Compound  Space group  Theory  Result
PbZn(SO4)2  R-3  r2SCAN shifted to the HSE06 gap  refractive index at 589 nm (across c) 1.85; refractive index at 589 nm (along c) 1.82
Sr2AgAu3Zn4  P-4m2  r2SCAN  permittivity at 633 nm (ε1) -13; permittivity at 633 nm (ε2) 14
Ca2BiMnO6  P21/m  r2SCAN+U  bulk modulus 133 GPa
Ga5Ru6Sc  Immm  r2SCAN  energy of formation -0.42 eV/atom
Ca2GaGeN  P21/m  r2SCAN shifted to the HSE06 gap  theoretical onset above band gap 1.23 eV; onset of direct absorption at 10 per μm 1.71 eV; direct absorption at 589 nm 38 per μm; efficiency of an ideal solar cell 0.5 μm thick by direct absorption 3.5 %
SnBaNa2Te4  I-42m  r2SCAN+rVV10  electron density of states mass 0.36 m_e; effective density of conduction states at 300 K 5.3e+18 per cm³; distance to the next conduction band 1.72 eV; hole mass 0.63 m_e; hole density of states mass 0.74 m_e; effective density of valence states at 300 K 1.6e+19 per cm³
CoRuZnGa  I-4m2  r2SCAN  colour CIELAB (L*) 79; colour CIELAB (a*) 2; colour CIELAB (b*) 7; colour CIELAB (C*) 7
Cu2ZrTeSeS  C2/m  r2SCAN  hole mass (along b) 0.11 m_e; hole mass (at 5° from c) 0.57 m_e; hole mass (at 5° from the normal to the bc plane) 3.6 m_e
TaNaS6  Cc  HSE06  theoretical band gap 2.79 eV
AgRb2F4  I4/mmm  r2SCAN  net moment 0.14 μB/atom
OsLi6N4  P42/nmc  r2SCAN  net moment 0.00 μB/atom
Sc3N2  R-3m  r2SCAN  interband ε2 (0.5 eV) 5.3; interband ε2 (0.75 eV) 34; interband ε2 (1 eV) 22; interband ε2 (1.25 eV) 11; interband ε2 (1.5 eV) 10; interband ε2 (2 eV) 7.4
Sc2Pt3Sn  P-3m1  r2SCAN  mean Bader charge (Sc) 1.69 e; mean Bader charge (Pt) -1.33 e; mean Bader charge (Sn) 0.62 e
CuFr5Sb2  R-3m  r2SCAN+rVV10  volume 45.5 Å³/atom
La2ScHfP4  P2/m  r2SCAN  volume 22.5 Å³/atom
Ag3RuI2F6  C2/m  r2SCAN  sizes of spin moments (with spin-orbit coupling, Ru) 1.56 μB
PdSe  P42/m  r2SCAN  elastic constant (C11) 146 GPa; elastic constant (C12) 80.3 GPa; elastic constant (C13) 79.5 GPa; elastic constant (C33) 163 GPa; elastic constant (C44) 16.2 GPa; elastic constant (C66) 31.2 GPa
TlH2I  Pmmn  HSE06  theoretical least direct gap 3.61 eV; theoretical band gap with spin-orbit coupling 3.10 eV; theoretical least direct gap with spin-orbit coupling 3.12 eV
TaPaK2O6  P4mm  r2SCAN  energy above hull 18 meV/atom; cohesive energy 6.44 eV/atom; density 6.57 g/cm³; formation energy with spin-orbit coupling -3.139 eV/atom
MnAl2SeS3  P1  r2SCAN  Neel temperature 9.5 K; mean field temperature 14 K; Curie Weiss temperature -25 K; magnon bandwidth 2.0 meV; fastest magnon speed 1.5 km/s; slowest magnon speed 0.41 km/s
TiCdTl2O4  Pmn21  r2SCAN+rVV10  volume 18.6 Å³/atom
Ga3Zr4Sc2N3  C2/c  r2SCAN  mean Bader charge (Sc) 1.58 e; mean Bader charge (Zr) 1.58 e; mean Bader charge (Ga) -1.18 e; mean Bader charge (N) -1.98 e
WInO4  P21/c  r2SCAN+U  bulk modulus 209 GPa
Ti2Rh5Si  Pbam  r2SCAN  plasma frequency 2.60 eV; rms Fermi velocity 2.91 ×10⁵ m/s; resistivity times mean free path 22.2 ×10⁻¹⁶ Ω m²; lowest plasma frequency 1.96 eV; highest plasma frequency 3.22 eV; resistivity times mean free path along best axis 14.3 ×10⁻¹⁶ Ω m²